First-principles data

DFT (PBE) gives rhombohedral Os₂LuSi (R-3m, rhombohedral) a net spin moment of 0.00 μB per atom.

r2SCAN+rVV10 predicts that SnIr2S3 (P21) has a net spin moment of 0.00 μB per atom.

r2SCAN meta-GGA predicts that orthorhombic RuW₂B₂ (Immm, orthorhombic) has a net spin moment of 0.00 μB per atom.

DFT (PBEsol) predicts that tetragonal LaRbF₄ (P4/mmm, tetragonal) has a net spin moment of 0.00 μB per atom.

r2SCAN meta-GGA predicts that monoclinic Al₃GaRu₂ (C2, monoclinic) has a net spin moment of 0.00 μB per atom.

r2SCAN meta-GGA gives Zr5Sb3 (P63/mcm) a net spin moment of 0.16 μB per atom.

r2SCAN+rVV10 predicts that antiperovskite Ca₃PN (Pnma, orthorhombic) has a net spin moment of 0.00 μB per atom.

HSEsol predicts that tetragonal mercury thiogallate (HgGa₂S₄) (I-4, tetragonal) has a net spin moment of 0.00 μB per atom.

DFT (PBE) predicts that orthorhombic BaCs₂Te₂ (Cmc2₁, orthorhombic) has a net spin moment of 0.00 μB per atom.

DFT (PBE) predicts that trigonal Al₃WTa₄B (P-31m, trigonal) has a net spin moment of 0.00 μB per atom.

r2SCAN meta-GGA gives cubic Rb₂CaFeC₆N₆ (Fm-3m, cubic) a net spin moment of 0.00 μB per atom.

HSE06 hybrid DFT predicts that hexagonal AuBa₂AsF₂ (P6₃/mmc, hexagonal) has a net spin moment of 0.00 μB per atom.